Relaxed structures from a DFT study of Mg on Ti's site next to a vacancy of O in SrTiO3 (I4/mcm); on the O site with 4 Sr and 2 Ti at a mean 2.49 Å

They can include metastable forms, forms that only their symmetry keeps from distorting, and reference structures, such as a clean host or a free molecule. Many lattices were held, and may come from another functional. Learned potentials proposed many of the starting structures, and made any amorphous part.

A supercell with the defect (1 Mg, 77 O, 26 Sr and 25 Ti atoms, charge +1, net moment 1 μB), relaxed in HSE06:
129
Lattice="11.0356 -5.5178 0 8.2767 8.2767 3.913 -2.7588 2.759 11.7386" pbc="T T T"
Sr 11.06 -2.661 1.937
O 8.144 -2.643 1.905
Sr 2.916 -0.001 1.901
O 5.639 0.001 1.896
O 11.127 0.009 1.901
O 2.756 2.832 1.922
Sr 8.287 -0.005 1.966
Sr 5.547 2.758 1.956
O 9.733 -4.144 3.604
O 1.382 1.17 3.688
O 4.17 -1.364 3.807
O 9.66 -1.354 3.809
O 4.167 1.384 3.789
O 9.698 1.384 3.831
O 4.111 4.137 3.845
O 9.666 4.144 3.816
O 15.184 4.154 3.831
Ti 8.246 -2.742 3.927
O 12.367 -1.506 3.927
Ti 11.016 -0.007 3.949
O 12.474 1.322 3.892
O 6.94 1.365 3.916
O 15.206 1.39 3.858
Ti 2.859 2.827 3.918
Ti 8.264 2.753 3.939
Ti 13.759 2.763 3.943
O 6.898 4.109 3.896
O 12.431 4.092 3.863
O 6.913 -1.38 3.988
Ti 5.516 0.001 3.958
Ti 10.98 5.548 3.979
Ti 5.579 5.61 3.979
O 9.71 6.885 3.999
O 6.907 6.863 4.077
O 8.436 -2.827 5.767
O 11.008 0.025 5.813
O 5.434 0.066 5.818
O 2.814 2.693 5.806
O 8.36 2.785 5.82
O 13.82 2.786 5.827
O 5.413 5.447 5.837
O 11.072 5.447 5.842
Sr 11.044 -2.699 5.935
Sr 2.803 0.001 5.91
Sr 8.287 0 5.875
Sr 13.798 -0.01 5.881
Sr 5.532 2.746 5.889
Sr 11.051 2.735 5.871
Sr 16.459 2.759 5.863
Sr 8.287 5.416 5.854
Sr 13.806 5.5 5.866
O 6.974 6.911 7.541
O 6.906 -1.363 7.628
O 9.66 7.134 7.574
O 1.398 1.386 7.728
O 6.951 1.394 7.746
O 1.381 4.157 7.722
Ti 8.274 -2.796 7.843
O 9.659 -1.312 7.775
O 12.456 1.387 7.757
O 15.212 1.417 7.802
O 9.72 1.472 7.828
O 6.884 4.141 7.752
O 12.4 4.151 7.834
O 15.196 4.152 7.792
O 9.61 4.292 7.822
Ti 5.519 5.443 7.842
Ti 11.113 5.455 7.846
Ti 5.543 -0.053 7.866
Ti 11.054 -0.039 7.867
O 4.176 1.42 7.876
Ti 2.759 2.697 7.867
Ti 8.291 2.718 7.862
Ti 13.831 2.686 7.872
O 4.134 4.173 7.857
Ti 8.146 8.275 7.986
O 8.199 -2.699 9.656
O 5.669 -0.053 9.734
O 11.085 -0.011 9.741
O 2.656 2.787 9.725
O 8.248 2.792 9.73
O 13.793 2.758 9.734
O 5.641 5.614 9.714
O 11.037 5.653 9.712
Sr 2.771 -0.026 9.822
Sr 8.31 -0.015 9.802
Sr 5.549 2.717 9.797
Sr 11.06 2.718 9.818
Sr 0.012 2.752 9.823
Sr 8.288 5.447 9.845
Sr 2.758 5.479 9.817
Sr 13.801 5.5 9.799
O 8.151 8.28 9.75
Sr 5.439 8.261 9.865
Mg 8.284 -2.752 11.59
O 4.158 1.419 11.573
O 9.675 1.415 11.644
O 4.182 4.164 11.601
O 9.69 4.168 11.636
O 15.204 4.161 11.62
O 1.427 1.378 11.749
O 6.922 1.415 11.725
O 12.44 1.439 11.728
O 6.937 4.185 11.722
O 12.441 4.195 11.678
O 4.154 6.922 11.689
O 9.652 6.933 11.698
O 12.431 6.944 11.737
O 9.7 -1.344 11.799
Ti 5.572 -0.075 11.798
Ti 11.027 -0.072 11.795
Ti 2.817 2.696 11.753
Ti 8.299 2.721 11.768
Ti 13.785 2.722 11.781
O 1.419 4.181 11.751
Ti 5.531 5.482 11.769
Ti 11.028 5.497 11.767
O 6.904 6.947 11.79
O 6.939 9.704 11.761
O 6.891 -1.343 11.937
Ti 8.266 8.254 11.852
O 5.477 5.502 13.644
O 11.027 5.507 13.634
Sr 11.059 2.771 13.706
O 13.87 2.82 13.661
Sr 8.277 5.502 13.727
Sr 13.776 5.507 13.7
Sr 5.507 8.256 13.719
O 8.333 8.342 13.685
